Computed values

Within r²SCAN + SOC, Zn2Sr2O2TeSe (space group P3m1) is found to have a undoped carriers of each sign (600 K) of 1.5e+14 per cm³ and a undoped carriers of each sign (900 K) of 1.4e+16 per cm³.
Y6MoO12 (space group R-3) was studied in DFT-r2SCAN, where its band gap's slope at 300 K equals -0.96 meV/K, its band gap's zero point shift equals -850 meV, its band gap's shift at 300 K equals -1025 meV, its band gap's change from 0 to 300 K equals -175 meV and its mean electronic permittivity equals 4.50.
SrBr2·6H2O (space group P321) was studied in r²SCAN+rVV10 and r²SCAN, where its strongest Raman line equals 3572 cm-1, its strongest Raman line percent of area equals 31, its strongest Raman line efficiency equals 140 ×10⁻⁹ per cm per sr, its total Raman efficiency equals 440 ×10⁻⁹ per cm per sr and its mean electronic permittivity equals 2.50.
NiScSi3 (space group Cmmm) was studied in DFT-r2SCAN, where its highest phonon energy equals 62 meV.
Free carriers (electrons) in ordered Mg0.5Hg0.5Se (space group Pmn21) was studied in r²SCAN + SOC, where its Seebeck coefficient at 900 K (doping 1e+18 per cm³) equals -380 μV/K, its Seebeck coefficient at 900 K (doping 1e+19 per cm³) equals -201 μV/K and its Seebeck coefficient at 900 K (doping 1e+20 per cm³) equals -74 μV/K.
BiCrSnO6 (space group P42nm) was studied in r²SCAN+U, where its formation energy equals -1.71 eV/atom.
Within DFT-HSE06, CoCsO2 (space group Cmce) is found to have an electronic permittivity of 4.03, a refractive index of 2.01, a birefringence of 0.364, a reflectance below the gap of 0.112 and an electronic polarisability of 9.28 Å³ per formula unit.
Within DFT-r2SCAN, Mo2GdCsO8 (space group P2/c) (600 K) is found to have a median speed (heat carriers along the worst direction) of 0.96 km/s and a median lifetime (heat carriers along the worst direction) of 1.3 ps.
Hole transport in SnCdAsP (space group Cc) was studied in r²SCAN + SOC (remark: The undoped crystal's own electrons and holes change the coefficient by 10 μV/K or more up to 10¹⁸ per cm³ at 600 K and up to 10¹⁹ at 900 K, and the second set's often at heavier doping and lower temperature too. Those values, of which some even have their sign reversed, hang on the gap, and on giving electrons and holes the same relaxation time. r2SCAN usually makes a gap too narrow. HSE06 gives these bands a gap of 0.74 eV), where its Seebeck coefficient at 900 K (doping 1e+18 per cm³) equals -59 μV/K, its Seebeck coefficient at 900 K (doping 1e+19 per cm³) equals 387 μV/K, its Seebeck coefficient at 900 K (doping 1e+20 per cm³) equals 266 μV/K and its Seebeck coefficient at 900 K (doping 1e+21 per cm³) equals 117 μV/K.
Hole transport in Ba5Si8O21 (space group C2/c) was studied in DFT-HSE06 (remark: The holes are so heavy that they may hop rather than move in bands, which the calculation assumes), where its highest power factor over relaxation time (300 K) equals 0.41 ×10¹⁰ W/(m K² s), its highest power factor over relaxation time (600 K) equals 0.61 ×10¹⁰ W/(m K² s) and its highest power factor over relaxation time (900 K) equals 0.85 ×10¹⁰ W/(m K² s).
Within r²SCAN+rVV10, K3Ca2UTe6 (space group C2/m) (at 300 K) is found to have a cubic forces at classical thermal displacements percent of harmonic of 22, a four phonon percent of heat carrying phonons scattering of 9 and a tunnelling percent of conductivity of 5.
Within DFT-r2SCAN, orthorhombic perovskite sodium trifluorozincate is found to have a vibrational free energy (50 K) of 44 meV/atom, a vibrational free energy (100 K) of 42 meV/atom, a vibrational free energy (200 K) of 28 meV/atom, a vibrational free energy (298 K) of 6 meV/atom, a vibrational free energy (600 K) of -105 meV/atom and a vibrational free energy (1000 K) of -309 meV/atom.